DFT results

Au3Ga2 (P-3m1, No. 164) / PET-OMat-S (machine-learned potential) / volume 19.5 Å³ per atom
SrAgO2 (Cmmm, No. 65) / PBEsol / density of states within about 0.2 eV of the Fermi level 0.177 states/eV per atom / shear modulus (Hill average) 38.55 GPa / Young's modulus (Hill average) 101.8 GPa / Poisson's ratio (Hill average) 0.321 / longitudinal speed of sound in a polycrystal 4.819 km/s / transverse speed of sound in a polycrystal 2.474 km/s
YHfNb2Ge2 (P4mm, No. 99) / HSE06 / energy of formation -0.71 eV per atom
LaIrGa3 (I4mm, No. 107) / r2SCAN / resistivity at 300 K 34.5 μΩ cm